crystal & symmetry & theory & remark & highest-frequency Γ mode without LO–TO splitting [cm⁻¹] \\
\hline
Lu4AsSb2Bi & P2/m & MACE-MPA-0 (machine-learned potential) & without LO-TO splitting & 155 \\
CaAlGe & P-6m2 & DFT (r2SCAN) & without LO-TO splitting & 381 \\
monoclinic PbZnTe$_{2}$ & C2/m & SevenNet-0 (machine-learned potential) & without LO-TO splitting & 241 \\
monoclinic Li$_{2}$CdGeS$_{3}$Se & Cm & PET-OMat-S (machine-learned potential) & without LO-TO splitting & 363 \\